rutile (TiO2), +2% uniaxial strain along [100] / revPBE / calculated direct band gap: 1.840 eV; vs observed: unstrained TiO2 (rutile, P42/mnm): smallest direct gap = 3.2 eV
cinnabar-type HgSe [P3121], +1.5% biaxial strain in the (10-10) plane / DFT (LDA) / calculated direct band gap: 0.588 eV; vs observed: unstrained HgSe (F-43m): band gap = 0.0 eV (zero-gap material)